Zr2Nb2CrC5 (space group R-3m) by PET-OMat-S (machine-learned potential) → volume 11 Å³ per atom